Calculated properties

We ran DFT (r2SCAN) on Sm6NpO12 [R-3] (remark: 4f moments left out; the magnetic order is undecided) and found that its magnetic moment is 0.1 μB/atom.